Computed values

Crystal & Space group & Functional & D(E) averaged from about 0.4 eV below to about 0.4 eV above E$_F$ [states/eV per atom] & Mixing energy relative to Y$_2$AlSi$_2$ and Y$_2$GaSi$_2$ in the Immm structure [meV per atom] \\
\hline
GaAlY$_4$Si$_4$ & C2/m, no. 12 & r2SCAN-L & 0.458 & 1.424 \\